Simulation summary

We ran HSE06 on β-CuRbC₂ and found that its calculated least direct gap is 3.11 eV and its calculated band gap with spin-orbit coupling is 2.93 eV.